r²SCAN predicts that Co-doped Σ5 (210)[001] symmetric tilt grain boundary in fcc Rh (substituting for Rh, 6.19 solute atoms per nm²) has a nearest-neighbour Co–Rh spacing (minimum) of 2.29 Å, a Bader-analysis charge state of the cobalt solute (negative = electrons gained) of 0.43 e, a solute-induced expansion normal to the boundary (relative to the clean boundary) of -0.21 Å and a magnetic moment of the Co solute of 2.14 μ_B.